Simulation summary

HSE06 gives Ti3HBr5 (Cm) a theoretical minimum vertical gap between the valence and conduction bands of 1.41 eV and a theoretical electronic band gap E_g with SOC included of 1.13 eV.
HSE06 gives VBiPbO₅ (C2/m, No. 12) a theoretical minimum vertical gap between the valence and conduction bands of 3.93 eV and a theoretical electronic band gap E_g with SOC included of 3.48 eV.